First-principles data

When a Zn atom (bonded to 4 O; 3.86 Å from the defect) at interstitial H (charge -1; as a hydroxyl; nearest metals Zn at 2.4 Å, Zn at 2.4 Å, Zn at 2.5 Å, Zn at 2.6 Å and Zn at 2.6 Å) in a-In-Zn-O (cation ratio In:Zn = 1:5) is calculated with r2SCAN (remark: such values missed their lab check; a learned potential made the glass; it may ionize in a larger cell; metals trap two of the electrons, and in HSE06 such forms are almost never as stable as charge +1; includes a lasting rearrangement of the glass), the quadrupole coupling C_Q of ⁶⁷Zn is -16.2 MHz and the field-gradient asymmetry η is 0.85.

When a Zn atom (bonded to 4 O at 1.84 to 2.46 Å) in a-Ga-Zn-O (cation ratio Ga:Zn = 1:5) (quenched structure 4, no defects) is calculated with r²SCAN with semicore states (remark: such values missed their lab check; a learned potential made the glass), the quadrupole coupling C_Q of ⁶⁷Zn is 48.1 MHz.